Computed values

rhombohedral CH6F6N3P (R-3m) / DFT-HSE06 / calculated smallest valence-to-conduction band separation at the same k-point 7.14 eV / calculated E_gap with SO coupling 7.09 eV